DFT results

| formula | space group | system | method | remark | result |
|---|---|---|---|---|---|
| orthorhombic-I zirconium dioxide | Pbca | Al_Zr | r2SCAN with HSE06 band edges | - | unpaired electrons (charge +2) 1; unpaired electrons (charge +1) 0.00; unpaired electrons (charge -1) 0.00 |
| Rb₂S₄SrTh | P2/m | Sr_Rb, crystallographic site 1e, x/a = 0.5, y/b = 0.5, z/c = 0 | r2SCAN+rVV10 with HSE06 band edges | further charges may be stable | unpaired electrons (charge +1) 0.00; unpaired electrons (charge 0) 1 |
| α-quartz silicon dioxide | - | As_O | r2SCAN with HSE06 band edges | further charges may be stable | unpaired electrons (charge +3) 0.00; unpaired electrons (charge +2) 1; unpaired electrons (charge +1) 0.00; unpaired electrons (charge 0) 1; unpaired electrons (charge -1) 0.00 |
| cubic hafnium pyrovanadate | Pa3̄ | N_O, at (0.5, 0.5, 0.5) on the 4b Wyckoff position | r2SCAN with HSE06 band edges | - | unpaired electrons (charge +1) 2; unpaired electrons (charge 0) 1; unpaired electrons (charge -1) 0.00 |
| molybdenum sulfide selenide | P3̄m1 | S_Mo | r2SCAN+rVV10 with HSE06 band edges | further charges may be stable | unpaired electrons (charge 0) 0.00; unpaired electrons (charge -1) 1; unpaired electrons (charge -2) 0.00 |
| Al4SiO8 | C2/m | P on Si's site | r2SCAN with HSE06 band edges | - | unpaired electrons (charge +1) 0.00; unpaired electrons (charge 0) 1; unpaired electrons (charge -1) 0.00 |
| Al5As3S3 | Pmm2 | Si on Al's site, site 1a at 0 0 0 | r2SCAN with HSE06 band edges | - | unpaired electrons (charge +1) 0.00; unpaired electrons (charge 0) 1; unpaired electrons (charge -1) 0.00 |
| Bi₄Hf₃Ni₄ | I4̄2m | N_Bi, 4c lattice site at (0, 0.5, 0) in reduced coordinates | r2SCAN with HSE06 band edges | further charges may be stable | unpaired electrons (charge -1) 1; unpaired electrons (charge -2) 0.00 |